MoW2Se4Te2 [P3m1, no. 156], (0001) biaxial strain, ε = +0.75%; rev-vdW-DF2 (remark: doubtful); mean electron mass 0.47 electron masses
ZrBa2GeO6 [I4/mmm, no. 139]; PBEsol; volume 13 Å³ per atom
C17Fe5PdO16 [P-1, no. 2]; r2SCAN+rVV10; volume 14 Å³ per atom
GaInSb2 [R-3m, no. 166]; PBEsol; volume 25 Å³ per atom
LiScRhPt [F-43m]; PET-MAD-S 1.6 (machine-learned potential); energy of formation -0.9 eV per atom
beta-O [R-3m, no. 166]; HSE06+D3; mean electron mass 2.61 electron masses
Ga3AlS4I4 [Cm, no. 8]; r2SCAN+D3(BJ); energy of formation -0.9 eV per atom
Sn2GeTe3 [C2/c, no. 15]; SevenNet-0 (machine-learned potential); volume 31 Å³ per atom
CIN [Pmmn, no. 59]; rev-vdW-DF2; volume 26 Å³ per atom
HfTa2Zn3 [P4/mmm]; HSE06; volume 17 Å³ per atom
KLaTe4 [P4/nbm]; PBEsol; volume 35 Å³ per atom
Hg2SiTe4 [I-42m, no. 121]; HSE06; energy of formation -0.2 eV per atom